According to r²SCAN, the 13 O atoms (those within 4 Å of the defect) at an O vacancy (charge 0; the missing O was bonded to 2 In and 2 Zn; nearest metals Zn at 1.4 Å, Zn at 1.5 Å, In at 2.4 Å, In at 2.6 Å and Zn at 3.6 Å) in amorphous In-Ga-Zn oxide (In:Ga:Zn = 3:1:1) (remark: not checked against measurements; a learned potential made the glass) has a site-averaged initial-state O 1s CLBE shift relative to the same sites without the defect of 0.04 eV. According to r²SCAN, the 13 O atoms (those within 4 Å of the defect) at an O vacancy (charge +2; the missing O was bonded to 2 In and 1 Zn; nearest metals Zn at 2.3 Å, In at 2.5 Å, In at 2.9 Å, Zn at 3.2 Å and In at 3.2 Å) in a-In-Zn-O (cation ratio In:Zn = 5:1) (remark: not checked against measurements; a learned potential made the glass; without the cell's charged background, about 0.2 eV higher per unit of positive charge) has a site-averaged initial-state O 1s CLBE shift relative to the same sites without the defect of 0.18 eV. At the r²SCAN level, the 12 non-hydroxyl O atoms (those within 4 Å of the defect) at interstitial H (charge +1; as a hydroxyl; nearest metals Ga at 2.5 Å, Zn at 2.6 Å, Ga at 2.7 Å, In at 2.7 Å and In at 2.8 Å) in In-Ga-Zn oxide (amorphous, 1:1:2 metal atomic ratio) (remark: not checked against measurements; a learned potential made the glass; includes a lasting rearrangement of the glass; without the cell's charged background, about 0.2 eV higher per unit of positive charge) shows a site-averaged initial-state O 1s CLBE shift relative to the same sites without the defect of 0.24 eV. At the r²SCAN level, the 12 O atoms (those within 4 Å of the defect) at an O vacancy (charge +2; the missing O was bonded to 4 In; nearest metals In at 2.0 Å, In at 2.6 Å, In at 2.6 Å, In at 2.7 Å and In at 3.6 Å) in amorphous In-Ga-Zn oxide (In:Ga:Zn = 4:1:1) (remark: not checked against measurements; a learned potential made the glass; includes a lasting rearrangement of the glass; without the cell's charged background, about 0.2 eV higher per unit of positive charge) shows a site-averaged initial-state O 1s CLBE shift relative to the same sites without the defect of 0.03 eV. According to r²SCAN, the 14 O atoms (those within 4 Å of the defect) at interstitial H (charge -1; as H on metal; nearest metals Ga at 1.5 Å, Ga at 2.7 Å, Ga at 2.8 Å, Ga at 2.9 Å and Ga at 3.1 Å) in amorphous In-Ga oxide (In:Ga = 1:5) (remark: not checked against measurements; a learned potential made the glass; usually not the lowest form at this charge; without the cell's charged background, about 0.2 eV higher per unit of positive charge) has a site-averaged initial-state O 1s CLBE shift relative to the same sites without the defect of -0.14 eV. At the r²SCAN level, the 16 O atoms (those within 4 Å of the defect) at an O vacancy holding two H (charge 0; as two H on metals; the missing O was bonded to 1 In and 2 Ga; nearest metals In at 1.9 Å, Ga at 2.0 Å, Ga at 2.5 Å, Ga at 3.2 Å and Ga at 3.6 Å) in In-Ga-Zn oxide (amorphous, 2:3:1 metal atomic ratio) (remark: not checked against measurements; a learned potential made the glass; includes a lasting rearrangement of the glass) shows a site-averaged initial-state O 1s CLBE shift relative to the same sites without the defect of 0.02 eV. At the r²SCAN level, the 16 non-hydroxyl O atoms (those within 4 Å of the defect) at an O vacancy holding two H (charge +2; as one H on metal and a hydroxyl; the missing O was bonded to 2 Ga and 1 Zn; nearest metals Ga at 1.9 Å, Ga at 1.9 Å, Ga at 3.5 Å, Zn at 3.8 Å and Ga at 3.8 Å) in amorphous Ga-Zn oxide (Ga:Zn = 1:1) (remark: not checked against measurements; a learned potential made the glass; includes a lasting rearrangement of the glass; without the cell's charged background, about 0.2 eV higher per unit of positive charge) shows a site-averaged initial-state O 1s CLBE shift relative to the same sites without the defect of 0.16 eV. At the r²SCAN level, the 11 O atoms (those within 4 Å of the defect) at an O vacancy holding one H (charge +1; as H on metal; the missing O was bonded to 1 In, 2 Ga and 1 Zn; nearest metals Ga at 1.8 Å, In at 2.0 Å, Ga at 2.6 Å, Zn at 3.1 Å and Ga at 3.2 Å) in amorphous In-Ga-Zn oxide (In:Ga:Zn = 3:2:1) (remark: not checked against measurements; a learned potential made the glass; without the cell's charged background, about 0.2 eV higher per unit of positive charge) shows a site-averaged initial-state O 1s CLBE shift relative to the same sites without the defect of 0.09 eV. At the PBEsol on r²SCAN geometries level, the model's 68 O atoms bonded to three Al in the amorphous Al2O3 in a stack of Al2O3 (amorphous) contacted on both sides by TaN(001) (remark: atoms' shifts narrowly missed their lab check; one small model of the interface; the stack has a lower, rebuilt form; the shift's zero is unsure by a few tenths of an eV) shows an O 1s ΔBE (initial state, mean) vs. the a-Al2O3 average at 3–5.5 Å from the metal of 0.06 eV, a lowest O 1s binding energy shift without final-state screening, with zero at the mean line in amorphous Al2O3 at a distance of 3 to 5.5 Å from the metal of -0.74 eV and a max. initial-state O 1s BE shift vs. the mean BE in a-Al2O3, 3–5.5 Å from the metal of 1.10 eV. According to r²SCAN, the 96 O atoms in amorphous In-Ga-Zn oxide (In:Ga:Zn = 1:3:2) (defect-free, quenched sample 8) (remark: not checked against measurements; a learned potential made the glass) has a site-averaged O 1s binding energy shift ΔE_B without final-state effects for the 23 atoms with a first coordination shell of 2 Ga and 1 Zn, relative to the overall O average of 0.10 eV, a mean initial-state O 1s BE shift of the 5 atoms with 3 Ga nearest neighbors (vs. the overall O mean) of 0.41 eV, a site-averaged O 1s binding energy shift ΔE_B without final-state effects for the 4 atoms with a first coordination shell of 1 Ga and 2 Zn, relative to the overall O average of -0.22 eV, a site-averaged O 1s binding energy shift ΔE_B without final-state effects for the 4 atoms with a first coordination shell of 1 Ga and 3 Zn, relative to the overall O average of 0.08 eV, a site-averaged O 1s binding energy shift ΔE_B without final-state effects for the 7 atoms with a first coordination shell of 2 In and 1 Ga, relative to the overall O average of -0.11 eV and an avg. O 1s ΔBE vs. overall mean (initial state, 3 sites bonded to 2 In + 1 Ga + 1 Zn) of -0.07 eV. At the r²SCAN level, the 13 O atoms (those within 4 Å of the defect) at an O vacancy (charge +2; the missing O was bonded to 2 In and 1 Ga; nearest metals In at 2.1 Å, Ga at 2.2 Å, In at 2.5 Å, In at 2.9 Å and In at 3.1 Å) in a-In-Ga-O (cation ratio In:Ga = 1:2) (remark: not checked against measurements; a learned potential made the glass; includes a lasting rearrangement of the glass; without the cell's charged background, about 0.2 eV higher per unit of positive charge) shows a site-averaged initial-state O 1s CLBE shift relative to the same sites without the defect of 0.14 eV. According to r²SCAN, the 11 O atoms (those within 4 Å of the defect) at an O vacancy (charge +2; the missing O was bonded to 2 In and 1 Ga; nearest metals Ga at 2.1 Å, In at 2.3 Å, In at 2.4 Å, In at 3.4 Å and In at 3.6 Å) in amorphous In-Ga oxide (In:Ga = 2:1) (remark: not checked against measurements; a learned potential made the glass; without the cell's charged background, about 0.2 eV higher per unit of positive charge) has a site-averaged initial-state O 1s CLBE shift relative to the same sites without the defect of 0.15 eV. At the r²SCAN level, the 99 O atoms in In-Ga-Zn oxide (amorphous, 1:2:1 metal atomic ratio) (melt-quench model no. 5, without defects) (remark: not checked against measurements; a learned potential made the glass) shows a site-averaged O 1s binding energy shift ΔE_B without final-state effects for the 13 atoms with a first coordination shell of 2 Ga and 1 Zn, relative to the overall O average of -0.09 eV, a site-averaged O 1s binding energy shift ΔE_B without final-state effects for the 4 atoms with a first coordination shell of 2 Ga and 2 Zn, relative to the overall O average of 0.12 eV, a mean initial-state O 1s BE shift of the 7 atoms with 3 Ga nearest neighbors (vs. the overall O mean) of 0.54 eV, a site-averaged O 1s binding energy shift ΔE_B without final-state effects for the 3 atoms with a first coordination shell of 1 Ga and 3 Zn, relative to the overall O average of 0.51 eV, a site-averaged O 1s binding energy shift ΔE_B without final-state effects for the 8 atoms with a first coordination shell of 2 In and 1 Ga, relative to the overall O average of -0.21 eV and a site-averaged O 1s binding energy shift ΔE_B without final-state effects for the 4 atoms with a first coordination shell of 2 In and 2 Ga, relative to the overall O average of 0.31 eV.